Simulation summary

compound  symmetry  system  theory  remark  B_0 [GPa]  measured
cubic Sc4P3Bi  Pm-3m  -  SOGGA11  -  85  -
tetragonal MnAg3  I4/mmm  -  PBEsol  not the ground state  115  -
orthorhombic Au3AgIn3Sn2  C222_1  -  SevenNet-0 (machine-learned potential)  -  54  -
monoclinic Mg5NbO6  C2/m  -  PBEsol  doubtful: a missing or small moment may come from starting with too little spin, or none  162  -
monoclinic nickel digermanide  C2/m  -  PET-OMat-S (machine-learned potential)  -  103  -
Hg2CdSTe2  I-4m2  -  optPBE-vdW  -  38  -
trigonal nickel disulfide  P-3m1  -  BEEF-vdW  -  44  NiS2 (vaesite, Pa-3): bulk modulus = 109 GPa (linear P-V fit to 4 GPa, static compression)
trigonal Zn4S2SeTe  P3m1  -  Stillinger-Weber (force field)  -  97  -
orthorhombic Lu5TiZn6  Immm  -  MACE-MPA-0 (machine-learned potential)  -  63  -
triclinic C10Br22  P-1  -  rVV10  doubtful: the cells may differ in a second way, such as a distortion that only some of them made, so their differences needn't come from the stated change  16  -
rhombohedral Mn4Ir2Co  R-3m  -  PET-OMat-S (machine-learned potential)  -  137  -
trigonal TiSn2NbSe8  P3m1  -  rVV10  -  37  -
orthorhombic La4Au3Li  Pmm2  -  SevenNet-0 (machine-learned potential)  -  52  -
trigonal MgBeHg2Te4  P3m1  -  PBEsol  -  43  -
B19 Mg0.5Cd0.5  -  -  LDA  -  66  -
hexagonal Zr2Ir2GaAl  P-6m2  -  PET-OMAD-S (machine-learned potential)  -  145  -
Ca2HFBr2  P-4m2  -  PET-MAD-S 1.6 (machine-learned potential)  doubtful: it relaxed to a cell whose proportions differ from the given one's by over 8%  30  -
MgYAg2  P4/mmm  -  PET-OMat-S (machine-learned potential)  -  57  -
tetragonal Ru4Zn3Sn  I4/mmm  -  LDA  -  225  -
trigonal BaMgAg2Nb2O8  P-3  -  r2SCAN  -  89  -
cubic Nb7Ni  Im-3m  at the lattice parameters of V7Ni  r2SCAN  -  467  -
WTa5Al2  P-4m2  -  MACE-MPA-0 (machine-learned potential)  -  197  -
rhombohedral LaB2C  R-3m  -  PBEsol  -  148  -
Y2Cu2S  P-6m2  -  PET-OMat-S (machine-learned potential)  -  78  -
tetragonal TiMnAu4Zn2  P4/mmm  -  PET-OMat-S (machine-learned potential)  -  118  -
monoclinic Ni4Au2Ag3  C2/m  -  EAM (force field)  -  137  -
rhombohedral KScSSe  R3m  -  PBEsol  -  48  -
hexagonal Na3Sr3Sb2Bi  P-62m  -  PBEsol  -  30  -
tetragonal strontium squarate  I4_1/amd  -  MACE-MPA-0 (machine-learned potential)  -  48  -
rhombohedral Cd6Au  R-3  at the lattice parameters of Cd6Cu  r2SCAN  -  67  -
Mg4Pt2PdIn  R-3m  -  PBEsol  -  100  -
tetragonal SrMg2Zn2  I4/mmm  -  r2SCAN  -  40  -